Calculated properties

HSE06 gives Ca substituting for Al paired with Si substituting for Al in wurtzite aluminum nitride (lowest-energy configuration for each charge state) (remark: the spin is unsure; the pair may not be bound; not checked against measurements) a defect level E(+2/+1) − E_v, hydrostatic strain with ΔV/V₀ = -1.5% of 0.029 eV, a defect level E(+2/+1) − E_v, hydrostatic strain with ΔV/V₀ = +1.5% of 0.055 eV, a (+2/+1) charge transition level above the VBM at -2% biaxial strain in the (001) plane of 0.215 eV, a defect level E(+2/+1) − E_v in the most stable orientation, uniaxially stressed along [100] to -1% strain of 0.079 eV and a defect level E(+2/+1) − E_v in the most stable orientation, uniaxially stressed along [100] to +1% strain of 0.010 eV.

HSE06 predicts that S substituting for O paired with Ta substituting for Hf in monoclinic hafnium oxide (lowest-energy configuration for each charge state) (remark: the supercell may bias an open shell's anisotropy; its two charges lie on unlike sites or axes; not checked against measurements) has a defect level E(+1/0) − E_v, hydrostatic strain with ΔV/V₀ = -1.5% of 4.355 eV, a defect level E(+1/0) − E_v, hydrostatic strain with ΔV/V₀ = +1.5% of 4.290 eV, a (+1/0) charge transition level above the VBM at -2% biaxial strain in the (001) plane of 4.463 eV, a (+1/0) charge transition level above the VBM at +2% biaxial strain in the (001) plane of 4.221 eV, a (+1/0) charge transition level above the VBM at -1% strain under uniaxial stress along [100] of 4.369 eV and a (+1/0) charge transition level above the VBM at +1% strain under uniaxial stress along [100] of 4.261 eV.